Computed values

Q: What does r2SCAN+rVV10 give for K4P3 (space group Cmcm)?
A: The formation energy per atom is -0.53 eV per atom.

Q: What does r²SCAN give for SnF2 (space group Ama2)?
A: The ε_s is 12.1.

Q: What does GGA-PBEsol give for SrCd4Al (space group Cmmm) (wavelength: 532, thickness: 10)?
A: The minimum plasma frequency over polarization directions is 4.98 eV, the reflectivity R(λ = 532 nm) is 73 %, the negative of the ratio of the real to the imaginary part of the permittivity at 532 nm is 0.97, the CIELAB lightness is 88, the a* (redness/greenness) is -1 and the b* color value (+ yellow, − blue) is 0.00.

Task: estimate the r²SCAN result for Cs9Mo6Re5O40 (space group P1).
Answer: formation energy per atom -2.10 eV per atom